When orthorhombic silver aluminium selenide [Ibam, no. 72] is calculated with r2SCAN meta-GGA, the ρ_calc is 4.926 g/cm3, the avg. NN distance rNN is 2.505 angstrom, the unit cell dimension a is 6.234 angstrom, the length of lattice vector b is 10.61 angstrom, the unit-cell parameter c is 5.968 angstrom and the average nearest-neighbor distance at the 4-coordinate Al site is 2.412 angstrom. In experiments on AgAlSe2 (chalcopyrite, I-42d), the density is 5.07 g/cm³ (X-ray).
We ran DFT (PBEsol) on rhombohedral Ag2InBiI6 [R3, no. 146] and found that its ρ_calc is 5.532 g/cm3, its avg. NN distance rNN is 2.915 angstrom, its unit cell dimension a is 7.673 angstrom, its unit-cell parameter c is 22.98 angstrom and its average nearest-neighbor distance at the 6-coordinate Ag site is 3.235 angstrom.
When ZnAc2O4 [I4/mmm] is calculated with DFT (PBEsol), the ρ_calc is 9.479 g/cm3, the avg. NN distance rNN is 2.213 angstrom, the unit cell dimension a is 3.938 angstrom, the unit-cell parameter c is 13.18 angstrom and the average nearest-neighbor distance at the 4-coordinate Zn site is 1.969 angstrom.
When HfNbF6 [Fm-3m] is calculated with r2SCAN meta-GGA (remark: doubtful: a missing or small moment may come from starting with too little spin, or none), the ρ_calc is 4.508 g/cm3, the avg. NN distance rNN is 2.026 angstrom, the unit cell dimension a is 8.281 angstrom and the average nearest-neighbor distance at the 6-coordinate Nb site is 2.129 angstrom.